Calculated properties

We ran optB88-vdW//rev-vdW-DF2 on the reaction Mo(PhEt)2* → Mo(PhEt)* + PhEt* on Mo(110) precovered with 9.1 NH per nm² (1.75 nm² cell, PhEt: ethylbenzene) (remark: the same calculation in rev-vdW-DF2 missed its lab check on clean surfaces' barriers; the program warned about an electronic state; the layer has a lower arrangement that the search missed; the path may rise further; only an estimate, as no saddle converged) and found that its Ea from the adsorbed reactant is 1.82 eV.